Simulation summary

DFT (r2SCAN) run on hexagonal CaCu2In3 (P6/mmm) finished: density of electronic states at εF = 0.27 per eV per atom
DFT (r2SCAN) run on orthorhombic SrAu (Cmcm) finished: interband imaginary permittivity ε″ at 0.5 eV = 14, interband imaginary permittivity ε″ at 0.75 eV = 30, interband imaginary permittivity ε″ at 1 eV = 30, interband imaginary permittivity ε″ at 1.25 eV = 16, interband imaginary permittivity ε″ at 1.5 eV = 12, interband imaginary permittivity ε″ at 2 eV = 5.6
hybrid DFT (HSE06) run on orthorhombic Cs2Bi2MnS5 (Pnma) finished: calculated direct band gap = 2.41 eV, calculated band gap with SOC = 1.80 eV
DFT (r2SCAN) run on trigonal RhPtBi2 (P-3m1) finished: density of electronic states at εF = 0.51 per eV per atom